DFT results

transition-state theory on rev-vdW-DF2//r²SCAN+rVV10 run on Si(100)-(2×1), with one H on each dimer atom, etch step (*Si)2(*SiH)SiH + HBr(g) → (*Si)2(*SiH)SiBr + H2(g) (HBr replacing H), 1.18 nm² cell (remark: r2SCAN+rVV10 missed its lab check on barriers) finished: log10 r (r in s⁻¹ per free site) from the gas phase at 1 Torr, 25 °C = -12.2, log10 r (r in s⁻¹ per free site) from the gas phase at 1 Torr, 250 °C = -5.6, log10 r (r in s⁻¹ per free site) from the gas phase at 1 Torr, 600 °C = -2.0, log10 of the unimolecular rate constant in s⁻¹ at 25 °C, adsorbed state to transition state = -5.3, log10 of the unimolecular rate constant in s⁻¹ at 250 °C, adsorbed state to transition state = 2.2